Calculated properties

Q: What does r²SCAN give for Cs2ScBr5 [P4/mmm] (remark: doubtful)?
A: The electron effective mass is 2.72 electron masses.

Q: What does PBEsol give for Cr3Pt13 [Amm2] (remark: not the ground state)?
A: The magnetic moment is 0.44 μB per atom.

Task: estimate the PET-OMat-S (machine-learned potential) result for LaMnIn5 [P4/mmm].
Answer: volume 25.4 Å³ per atom

Task: estimate the LDA result for Pt3CuGe6 [R-3m].
Answer: density of states within about 0.2 eV of the Fermi level 0.340 states/eV per atom

Task: estimate the PBEsol result for Pd2MnGa [Fm-3m].
Answer: bulk modulus 170 GPa

Q: What does MS2 give for NbMoB2 [Amm2] (remark: doubtful: it includes the strain energy of another functional's geometry)?
A: The formation energy is -0.63 eV per atom.

Task: estimate the rev-vdW-DF2 result for ZrMo2SnSe8 [P2/m] (at 2 GPa).
Answer: density of states within about 0.4 eV of the Fermi level 0.452 states/eV per atom

Task: estimate the HSE06 result for Mg6SeS2Te3 [P31m] (+1% biaxial strain in the (0001) plane).
Answer: lattice constant a 7.559 Å, lattice constant c 6.962 Å, density 3.238 g/cm³, mean distance to the nearest neighbour 2.564 Å, shortest distance from Te to its first shell of neighbours 2.735 Å and longest distance from Te to its first shell of neighbours 2.808 Å